First-principles data

With r²SCAN+rVV10, we obtain for the reaction Sn* + 4 F* + 2 CH3CN(g) → Sn vacancy + SnF4(CH3CN)2(g) at a top Sn atom (originally bonded to 6 F) on SnF4(001) (1.65 nm² cell) (remark: not checked against measurements) an overall reaction energy per atom removed of 3.11 eV.